| Crystal | Symmetry | System | Method | Remark | Result | measured |
|---|---|---|---|---|---|---|
| Cd2PtAg | Pmmm | - | PBEsol | - | K0 127 GPa | - |
| WNi2 | P6/mmm | - | BEEF-vdW | - | computed energy gap 0.00 eV | - |
| Sr3AlPO3 | P63/mmc | - | mTASK | doubtful | directionally averaged hole effective mass (harmonic mean) 1.085 mₑ | - |
| Cr2Ir | Fd-3m | - | AM05 | - | average volume per atom 11.9 Å³ per atom | - |
| Ni4GaAl3 | P4/mmm | - | PET-OMat-S (machine-learned potential) | without LO-TO splitting | highest optical phonon frequency at Γ 347 1/cm | - |
| AlScInN3 | P2/m | - | HISS | - | computed energy gap 3.29 eV | - |
| SnGe2O6 | Ima2 | using the SnSi2O6 cell parameters | r2SCAN | - | lowest Γ-point phonon frequency excluding acoustic modes (imaginary reported as negative) -111.1 1/cm | - |
| Cd2Zn2S3Se | R3m | - | LDA | - | average volume per atom 22.3 Å³ per atom | - |
| BeS | P63/mmc | - | r²SCAN+rVV10 | - | computed energy gap 1.79 eV | BeS (F-43m): band gap 5.5 eV |
| cubic perovskite SrFeO3 | Pm-3m | - | r2SCAN | - | lattice parameter a 3.829 Å; density 5.665 g/cm³; average distance from each atom to its closest neighbor 2.073 Å; avg. distance from Sr to its 12 NNs 2.707 Å | a = 3.869 Å (perovskite, cubic or pseudocubic cell), density 5.488 g/cm³ (perovskite, from unit-cell volume) |
| BaAuSn2Ge | I4mm | - | r²SCAN+SOC | doubtful: it includes the strain energy of another functional's geometry | formation energy referenced to the I4mm phases of BaAuSn3 and BaAuGe3 7.222 meV atom⁻¹ | - |
| LiCu2BiS4 | I-42m | - | r2SCAN | - | N(E) within ~0.4 eV of EF 0.518 states/eV per atom; largest normal-mode wavenumber at the simulation cell's Brillouin-zone center 405.8 1/cm; formation energy referenced to the I-42m phases of Cu3BiS4 and Li3BiS4 9.942 meV atom⁻¹ | - |
| Zn4SSe2Te | C2/m | - | PET-OMAD-S (machine-learned potential) | without LO-TO splitting | highest optical phonon frequency at Γ 210 1/cm | - |
| HgMg3SeTe3 | P3m1 | - | PET-OMat-S (machine-learned potential) | - | K0 36 GPa | - |
| K2HgSnSe4 | I-42m | -1.5% biaxial strain parallel to (001) | r²SCAN+rVV10 | - | elastic strain energy 2.414 meV atom⁻¹; mean biaxial stress (tension positive) -0.891 GPa | - |
| AgAuSn | R-3m | - | LDA | - | N(E) within ~0.2 eV of EF 0.315 states/eV per atom | - |
| CdZnSnSe4 | I-4 | +1% biaxial strain parallel to (001) | mBEEF | - | computed energy gap 1.43 eV | - |
| Ba4Hf3O10 | I4/mmm | +0.75% shear strain between [100] and [001] | PET-OMat-S (machine-learned potential) | without LO-TO splitting | highest optical phonon frequency at Γ 682 1/cm | - |
| A15 Mo3Pt | Pm-3n | - | PET-OMAD-S (machine-learned potential) | - | G_Hill 97.90 GPa; E_VRH 261.9 GPa; elastic modulus C11 474.4 GPa; elastic modulus C12 165.8 GPa; elastic modulus C44 71.58 GPa; ν_VRH 0.338 | - |
| NbRhZn | I4mm | - | PET-OMat-S (machine-learned potential) | - | formation energy -0.29 eV per atom | - |
| Ca2HgP2 | I4/mmm | - | PBEsol+D3 | - | average volume per atom 25.8 Å³ per atom | - |
| SrCaCd | P4/nmm | - | HSEsol | without LO-TO splitting | highest optical phonon frequency at Γ 206 1/cm | - |
| Fe3InSn2 | P6/mmm | - | HSE06 | not the ground state | computed energy gap 0.00 eV | - |
| Pb6SnSe7 | R-3m | - | r2SCAN | - | average volume per atom 29.2 Å³ per atom | - |
| La6Al2O | Fm-3m | - | PBEsol | - | lowest Γ-point phonon frequency excluding acoustic modes (imaginary reported as negative) 17.91 1/cm | - |
| YHgNS | R-3m | - | rVV10 | without LO-TO splitting | highest optical phonon frequency at Γ 313 1/cm | - |
| LaCuGa2 | R-3m | - | HSE06 | - | N(E) within ~0.2 eV of EF 0.377 states/eV per atom; mean carrier speed at the Fermi energy 6.738 10⁵ m/s | - |
| TiTaW4 | Cmmm | - | r2SCAN | - | N(E) within ~0.2 eV of EF 0.664 states/eV per atom | - |
| SnPt3Te8 | C2/m | - | r²SCAN+D3(BJ)-ATM | - | N(E) within ~0.4 eV of EF 0.325 states/eV per atom | - |
| RbGeH2 | C2 | - | HSE06 | - | K0 9 GPa | - |
| LaInAlGe2 | P3m1 | - | r2SCAN | without LO-TO splitting | highest optical phonon frequency at Γ 231 1/cm | - |
| Au2CdPbS2Se2 | Fmm2 | - | AM05 | - | computed energy gap 0.00 eV | - |